Simulation summary

Compound & Symmetry & Case & Method & Remark & Result \\
\hline
NbAl3 & I4/mmm, no. 139 & one O atom captured by the Al monovacancy, energetically most favorable Al site, O adjacent to 4 Al and 1 Nb & DFT (r2SCAN) & - & shortest O-Al distance 1.89 Å; shortest O-Nb distance 2.18 Å; distance of O from the nearest ideal Al site (an occupied one) 1.81 Å; distance of O from the nearest vacated Al site 2.0 Å \\
Cl-covered Si(001)-2×1 with rebonded SB steps & - & reaction GeH2(g) + Cl* → GeH2Cl* (insertion in a surface bond) at a surface Si atom that is rebonded to a step, 4.73 nm² cell & r2SCAN+rVV10 & - & length of the new Ge-Si bond in the product 2.38 Å; length of the new Ge-Cl bond in the product 2.15 Å \\
gas-phase reaction ReBr → Re + Br & - & - & r2SCAN-D4//PBE0-D3(BJ) & a ground state's spin is unsure; the program warned about an electronic state & bond dissociation enthalpy at 298 K 268.2 kJ/mol \\
step in which adsorbed NH3 and adsorbed F react to give adsorbed NH2 and adsorbed HF on Ru(0001) & - & - & r2SCAN+rVV10//rev-vdW-DF2 & the same calculation in rev-vdW-DF2 missed its lab check; a lower minimum lies just before the saddle & activation barrier from the separately adsorbed reactants 0.87 eV \\
(-103) twin grain boundary in monoclinic HfO2 & - & - & DFT (r2SCAN) & not checked against measurements; a lower structure may exist; may depend on the cell's size & work of separation 2.30 J/m² \\
the aqueous cleavage of the Ge-Ge bond of GeH(GeH3)2-GeH3 (a cluster model of germanium) by HF & - & 3 further explicit waters, etchant at 1 mol/L, direct path with no adduct & PBE0-D3(BJ)/SMD//B3LYP-D4 & this method missed its lab check & Gibbs energy of the reactant complex relative to the separated reactants (25 °C) 25.7 kJ/mol; Gibbs energy of the transition state relative to the separated reactants (Ge-F forms, Ge-Ge breaks and 4 H transfers, 25 °C) 169.9 kJ/mol; Gibbs energy of the product complex relative to the separated reactants (25 °C) 57.4 kJ/mol \\
α-quartz SiO2 & - & B replacing Si, charge 0, spin 1/2, about C1 symmetry, nucleus: O with 1 Si at 1.66 Å, with the most spin & hybrid DFT (HSE06) & - & net p spin on the atom (in its PAW sphere) 0.720 electrons \\
hexagonal GaN & - & Mn replacing Ga, charge -1, spin 5/2, about C3v symmetry, nucleus: Ga with 4 N at 1.95 Å, 5.18 Å from the atom with the most spin & PBEsol on HSE06 geometries & - & quadrupole coupling eQVzz/h of ⁶⁹Ga -1.58 MHz; net spin on the atom (in its Voronoi cell) 0.002 electrons \\
regular silicon-oxygen bond near the interface of amorphous HfO2 on amorphous SiO2 & - & 1.3 Å into the amorphous SiO2 from interface 1, total charge 0, reaction: Si-O + H2O → Si-OH + H-O & DFT (r2SCAN) & one path at one site in one model; only H's modes are counted; not checked against measurements & zero-point correction to the forward barrier (with hydrogen) -0.037 eV; zero-point correction to the forward barrier (with deuterium) -0.026 eV; zero-point correction to the reverse barrier (with hydrogen) -0.028 eV; zero-point correction to the reverse barrier (with deuterium) -0.020 eV; zero-point correction to the reaction energy (with hydrogen) -0.009 eV; zero-point correction to the reaction energy (with deuterium) -0.006 eV \\
zinc-blende GaP & F-43m, no. 216 & Mg–H complex (Mg(Ga)–H(i)), lowest formation energy configuration for each q & DFT (r2SCAN) & not checked against measurements & lowest principal value of the elastic dipole (positive if it expands the crystal) (charge 0) 7.9 eV; middle principal value of the elastic dipole (positive if it expands the crystal) (charge 0) 8.8 eV; highest principal value of the elastic dipole (positive if it expands the crystal) (charge 0) 8.8 eV \\
In-Ga-Zn oxide (amorphous, 1:2:1 metal atomic ratio) & - & In atom (bonded to 6 O at 2.09 to 2.28 Å), no defects, quench #3 & LAK on r2SCAN geometries & such values missed their lab check, which had only other elements; a learned potential made the glass & quadrupole coupling C_Q of ¹¹⁵In 129 MHz \\
gaseous In(acac) & - & acac: acetylacetonato & PBE0-D3(BJ) & - & In-O distance (centre to ligand) 2.236 Å; intrinsic atomic orbital charge on the central In 0.51 e; Bader charge on the central In 0.76 e \\
beta-Si3N4 & - & As replacing Si, total magnetic moment 0 μB for q = +1 and 1 μB for q = 0 & HISS & one charge is never the lowest (negative U); such values missed their lab check & vertical emission energy if radiative (electron capture at charge +1) 0.72 eV; vertical photoionization energy (electron release from charge 0) 4.06 eV; vertical emission energy if radiative (hole capture at charge 0) 2.57 eV; vertical photoionization energy (hole release from charge +1) 5.91 eV \\
an extra Nb atom in amorphous TaN & - & relaxed from the largest voids, mean over sites & RPBE on r2SCAN geometries & not checked against measurements; a learned potential made the glass & solution energy (against bulk Nb) 0.43 eV \\
wurtzite GaN doped with 16.7% Lu on the cation sites & - & (0001) layer biaxially strained by -3%, one Ga40Lu8N48 quasirandom cell, no configurational averaging & DFT (PBEsol) & the same calculation in r2SCAN+rVV10 missed its lab check & optical permittivity perpendicular to c 6.01; optical permittivity along c 6.31 \\
gas-phase ion-pair dissociation e⁻ + SeO2Br → SeO2⁺ + Br⁻ + e⁻ & - & - & r2SCAN-D4//ωB97X-D3(BJ) & not checked against measurements & thermochemical threshold energy at 0 K 8.70 eV \\
amorphous In2O3 & - & O atom (bonded to 3 In; 3.56 Å from the defect) at an O vacancy (charge +2; the missing O was bonded to 3 In; nearest metals In at 2.2 Å, In at 2.6 Å, In at 2.7 Å, In at 3.4 Å and In at 3.7 Å) & DFT (r2SCAN) & such values missed their lab check; a learned potential made the glass; includes a lasting rearrangement of the glass & quadrupole coupling C_Q of ¹⁷O 4.85 MHz; field-gradient asymmetry η 0.68 \\
glassy InGaZnO4 & - & O atom (bonded to 3 In and 1 Ga; 2.42 Å from the defect) at interstitial H (charge -1; as H on metal; nearest metals In at 1.7 Å, Ga at 2.4 Å, In at 2.6 Å, In at 3.1 Å and In at 3.2 Å) & DFT (r2SCAN) & such values missed their lab check; a learned potential made the glass; usually not the lowest form at this charge; the sign means little, as η is near 1 & quadrupole coupling C_Q of ¹⁷O 3.06 MHz; field-gradient asymmetry η 0.91 \\
Al & Fm-3m, no. 225 & 90° Lomer dislocation, Burgers vector 1/2⟨110⟩, line along ⟨110⟩, glide plane (001), core structure: spread on (001), dipole array with cores 42 Å apart & RPBE on PBEsol geometries & not checked against measurements & line energy (core and elastic parts) 0.726 eV/Å \\
Al-terminated θ-CuAl2(110) with 8.0 F atoms per nm², deposited at random and annealed & - & mean of 2 samples, cut with its top layer 1.35 Å above the next (Al) layer, termination variant 1, 163 Å² surface cell & DFT (r2SCAN) & not checked against measurements & fraction of reflected electrons that keep their in-plane wavevector 0.42; fraction of electrons reflected into another band 0.40 \\
gas-phase DEA reaction LaHCl2 + e⁻ → LaCl2⁻ + H & - & - & ωB97M-V//ωB97X-D3(BJ) & not checked against measurements & thermochemical threshold energy at 0 K 1.72 eV \\
ordered Hf0.5Zr0.5O2 & Pc, no. 7 & Al replacing Hf, polar orthorhombic phase, Hf and Zr in alternate (001) planes, charge 0, spin 1/2, about C1 symmetry, nucleus: O with 1 Al at 1.97 Å, 1 Zr at 2.40 Å and 1 Hf at 2.44 Å, with the most spin & r2SCAN on HSE06 geometries & a lower, rearranged state exists & quadrupole coupling eQVzz/h of ¹⁷O -11.8 MHz; net spin on the atom (in its Voronoi cell) 0.746 electrons \\
HF/graphene (one molecule, free-standing sheet, one C6 ring missing, 6 rim C replaced by O) & - & at the top of the permeation barrier & r2SCAN+rVV10 & - & distance of its centre of mass from the sheet's mid-plane 0.02 Å; lateral distance of its centre of mass from the defect's centre 0.08 Å; acute angle between the line from the molecule's F to its H and the sheet's normal 90 degrees; Bader charge of the molecule -0.02 e; shortest distance from the molecule's H to the sheet's O 1.85 Å; F-H bond length in the molecule 0.938 Å \\
intermediate of the gas-phase ligand exchange TiF4 + Al(N(CH3)2)3 → Ti(N(CH3)2)F3 + Al(N(CH3)2)2F & - & on the singlet surface, new bonds made with the old ones still present & PBE0-D3(BJ)//ωB97X-D3(BJ) & not checked against measurements & enthalpy at 298 K relative to the separated reactants -168.8 kJ/mol \\
the reaction AlI3* → AlI2* + I* on Al/Co-terminated CoAl(110) & - & - & RPBE//rev-vdW-DF2 & this method puts whole depositions too far uphill; an adsorbate has partly split; a bond is so stretched that an adsorbate may be little more than its pieces & reaction energy (each species adsorbed separately) -0.59 eV \\
(100) surface of β-ZrF4 with one ZrF4 unit added & - & added Zr atom (originally bonded to 6 F) carrying 1 NH3, surface area of 1.54 nm² per cell & r2SCAN+rVV10 & - & Bader charge of the Zr atom 2.83 e; total Bader charge of the ligands 0.14 e; outward displacement of the Zr atom -0.08 Å; length of the Zr atom's shortest bond to the surface 1.98 Å; number of the Zr atom's remaining bonds to the surface 4 \\
the aqueous conversion of [VOCl2(OH)(H2O)]⁻ (distorted trigonal bipyramidal, doublet) to [VOCl2(OH)]⁻ (tetrahedral, doublet) & - & balanced by liquid water & PBE0-D3(BJ)/SMD//B3LYP-D4 with no outer waters & not checked against measurements & standard Gibbs energy change at 25 °C 12.1 kJ/mol \\
SiIN(C(CH3)(NCH3))(CH3)* → SiN(C(CH3)(NCH3))(CH3)* + I* on the Ni/Si-terminated NiSi(111) surface & - & - & RPBE//rev-vdW-DF2 & the surface itself rearranges & activation barrier from the adsorbed reactant 0.28 eV \\
CH3OH/Pt(111) & - & - & detailed balance with unit sticking on optB88-vdW//rev-vdW-DF2 & the same calculation in rev-vdW-DF2 missed its lab check on binding energies & log10 of the desorption rate constant in s⁻¹ (200 °C) 10.1; log10 of the desorption rate constant in s⁻¹ (300 °C) 11.1; log10 of the desorption rate constant in s⁻¹ (400 °C) 11.7 \\
isolated neutral N–Rb diatomic system & - & for the lowest-energy unrestricted determinant found & scalar-relativistic r2SCAN & - & expectation value of S² (0.15 Å apart) 2.00; expectation value of S² (0.2 Å apart) 2.00; expectation value of S² (0.25 Å apart) 2.01; expectation value of S² (0.3 Å apart) 0.40; expectation value of S² (0.35 Å apart) 0.71; expectation value of S² (0.4 Å apart) 2.00 \\
H2O on an isolated monolayer of WS2 & - & molecular adsorbate, areal density 0.72 nm⁻² & RPA+rSE@PBEsol//r2SCAN+rVV10 & not checked against measurements; probably bound too strongly, as single excitations are large & adsorption energy (negative if bound) -0.14 eV \\
Si-Si bond cleavage in Si(OH)F2-SiH3 (a cluster model of silicon) by HF in aqueous solution & - & 3 extra explicit H2O, [etchant] = 1 M, associative pathway & PBE0-D3(BJ)/SMD//B3LYP-D4 & this method missed its lab check & Gibbs energy of the reactant complex relative to the separated reactants (25 °C) 16.8 kJ/mol; Gibbs energy of the first transition state relative to the separated reactants (Si-F forms and 2 H transfers, 25 °C) 35.5 kJ/mol; Gibbs energy of the first intermediate relative to the separated reactants (adduct, 25 °C) 19.6 kJ/mol; Gibbs energy of the second transition state relative to the separated reactants (Si-Si breaks, 25 °C) 97.8 kJ/mol; Gibbs energy of the second intermediate relative to the separated reactants (with the bond broken and a new group on the center, 25 °C) 73.1 kJ/mol; Gibbs energy of the third transition state relative to the separated reactants (3 H transfers, 25 °C) 72.9 kJ/mol \\